rev-vdW-DF2 predicts that an ordered monolayer of the silanetriol C4H12O3Si (O-H* + R-Si(OH)3 → O-Si(OH)2R* + H2O, R = butyl) on hydroxylated rutile SnO2(110), with 4.7 terminal OH and 4.7 bridging OH per nm² (remark: not checked against measurements; sensitive to the slab's thickness; the silanes aren't cross-linked; a small difference, which magnifies errors; at one density or more, includes a rearrangement of the surface) has a grafting energy per additional molecule between grafting densities of 3.11 and 4.66 nm⁻² (negative = favourable) of -0.3 eV. optB88-vdW on rev-vdW-DF2 geometries gives an ordered monolayer of the phosphonic acid C8H19O3P (R-PO(OH)2 → RPO3H* + H*, R = octyl, H* on a surface anion) on uncovered β-Ga$_2$O$_3$ (010) surface (remark: not checked against measurements; the uncoated surface has a lower, rebuilt form; a small difference, which magnifies errors; at one density or more, protons moved, so the layer isn't quite the equation's product; at one density or more, includes a rearrangement of the surface) a grafting energy per additional molecule between grafting densities of 1.46 and 2.91 nm⁻² (negative = favourable) of -4.0 eV and a grafting energy per additional molecule between grafting densities of 2.91 and 4.37 nm⁻² (negative = favourable) of -3.2 eV.